First-principles data

KLaTa₂O₇(100) in P4₁22, #91 was studied in PBEsol, where its specific surface energy equals 1.08 J/m^2.
famatinite-type Cu₃AsSe₄(111) was studied in r²SCAN, where its specific surface energy equals 0.33 J/m^2.
Within r²SCAN, SrPtSb-type BaPtAs(112̄2) is found to have a specific surface energy of 0.69 J/m^2.
CuCoO₂(112̄0) in P6₃/mmc, #194 (spin-restricted) was studied in r²SCAN+U, where its specific surface energy equals 1.84 J/m^2.